## PdNaKSe2 (Cmc21)
DFT (PBEsol) results
hole mass (harmonic mean over directions): 1.696 m_e
shear modulus (Hill average): 15.58 GPa
Young's modulus (Hill average): 40.23 GPa
Poisson's ratio (Hill average): 0.291
longitudinal speed of sound in a polycrystal: 3.462 km/s

## Cd3MgSe2Te2 (Cm)
r2SCAN meta-GGA results
elastic Debye temperature: 181.6 K

## AlGaIn2Sb4 (P-4m2), point defect Zn_Ga, 1 of 4 replaced
DFT (PBEsol) results
substitution energy: 0.4 eV

## RhPSe (P213), (001) facet, slab thickness = 11.6 Å
HSE06 hybrid DFT results
theoretical smallest direct gap: 0.747 eV